Crystal & Space group & Case & experiment & Functional & Remark & Result \\
\hline
AlBP2 & Pmn21 & - & - & HSE06 & - & calculated largest energy gap near the Fermi level 1.182 eV; calculated electronic gap between occupied and empty levels 1.182 eV \\
monoclinic Cd$_{5}$STe$_{4}$ & No. 8 & V$_\text{Cd}$[0] (site 3 of 5), supercell of 30 atoms & - & HSE06 & doubtful: the moment doesn't fit the electron count, so bands are partly filled on this k-mesh & calculated largest energy gap near the Fermi level 1.261 eV; calculated electronic gap between occupied and empty levels 0.000 eV; net μ$_{spin}$ per cell 0.505 μB; maximum local spin moment 0.122 μB \\
monoclinic Al$_{5}$As$_{2}$Sb$_{3}$ & No. 8 & - & - & mTASK & - & calculated largest energy gap near the Fermi level 2.198 eV; calculated electronic gap between occupied and empty levels 2.198 eV \\
tetragonal BaCrS$_{2}$ & No. 129 & La$_\text{Ba}$, 1 in every 8 substituted & - & HSE06 & - & calculated largest energy gap near the Fermi level 1.086 eV; calculated electronic gap between occupied and empty levels 0.000 eV; net μ$_{spin}$ per cell 1 μB; maximum local spin moment 3.855 μB \\
MgSn4ZnO6 & - & neutral Mg-on-Sn antisite (site 3 of 4) in a sheet, 36-atom cell & - & LDA & - & calculated largest energy gap near the Fermi level 2.468 eV; calculated electronic gap between occupied and empty levels 2.468 eV \\
hexagonal AgCuFe$_{2}$O$_{4}$ & No. 187 & Ag$_\text{Fe}$[0], supercell of 32 atoms & - & r²SCANh & doubtful: the moment doesn't fit the electron count, so bands are partly filled on this k-mesh & calculated largest energy gap near the Fermi level 0.496 eV; calculated electronic gap between occupied and empty levels 0.000 eV; net μ$_{spin}$ per cell 34.5 μB; maximum local spin moment 4.189 μB \\
2H-SiC & P63mc & Pd substituting for Si, 1 in 24 & undoped SiC (2H, P63mc): band gap 3.2 eV & r2SCAN & - & calculated largest energy gap near the Fermi level 1.337 eV; calculated electronic gap between occupied and empty levels 0.405 eV \\
monoclinic O$_{9}$Pb$_{2}$SrTi$_{3}$ & No. 6 & V$_\text{O}$[0] (site 6 of 9), supercell of 30 atoms & - & GW (G₀W₀@HSE06) & doubtful & calculated largest energy gap near the Fermi level 2.033 eV \\
orthorhombic CdO$_{6}$Zn$_{5}$ & No. 21 & V$_\text{Zn}$[0] (site 2 of 3), supercell of 24 atoms & - & PBEsol & doubtful: the moment doesn't fit the electron count, so bands are partly filled on this k-mesh & calculated largest energy gap near the Fermi level 0.588 eV; calculated electronic gap between occupied and empty levels 0.000 eV \\
layered lithium niobite & - & - & - & HSE06 & - & calculated largest energy gap near the Fermi level 2.679 eV; calculated electronic gap between occupied and empty levels 2.443 eV \\
trigonal C$_{23}$GeSi$_{15}$Zr$_{9}$ & No. 157 & - & - & SCAN+rVV10 & - & calculated largest energy gap near the Fermi level 0.677 eV; calculated electronic gap between occupied and empty levels 0.677 eV \\
orthorhombic AuBr$_{3}$Rb$_{4}$ & No. 65 & - & - & HSE06 & - & calculated largest energy gap near the Fermi level 3.925 eV; calculated electronic gap between occupied and empty levels 3.925 eV \\
AgBi3O4Br2 & Amm2 & - & - & HSE06 & - & calculated largest energy gap near the Fermi level 3.042 eV; calculated electronic gap between occupied and empty levels 3.042 eV \\
orthorhombic CdHgSSe & No. 31 & - & - & r²SCAN+D3(BJ)-ATM & - & calculated largest energy gap near the Fermi level 0.376 eV; calculated electronic gap between occupied and empty levels 0.376 eV \\
BaHOCl & Pnma & neutral Cl vacancy, 32-atom cell & - & evGW0@r²SCAN & - & calculated largest energy gap near the Fermi level 4.118 eV; calculated electronic gap between occupied and empty levels 2.386 eV \\
monoclinic LaO$_{8}$Ta$_{2}$Y & No. 5 & - & - & LDA & - & calculated largest energy gap near the Fermi level 3.968 eV; calculated electronic gap between occupied and empty levels 3.968 eV \\